Calculated properties

[DD-PBE0 on HSE06 geometries] 4H-SiC (space group P6₃mc, No. 186), interstitial nitrogen complexed with interstitial nitrogen, 4H polytype, charge +1, spin 1/2, about C1 symmetry, nucleus: C with 2 N at 1.39 to 1.43 Å and 3 Si at 1.90 to 2.24 Å, 1.43 Å from the atom with the most spin (remark: this charge is never the stable one): carbon-13 contact hyperfine coupling = -10.6 MHz, dipolar ¹³C hyperfine coupling constant T (A∥ = a_iso + 2T) = 19.8 MHz, spin-up minus spin-down electron count in the atom's Voronoi cell = 0.155 electrons